Simulation summary

- Sc$_{3}$RuPt$_{2}$(10-10) surface in P-3m1, 7.9 Å film: r²SCAN surface energy 1.71 J m⁻²
- TaNb$_{4}$Ge$_{3}$(100) surface in I4/mcm, 10.1 Å film: r²SCAN surface energy 2.50 J m⁻²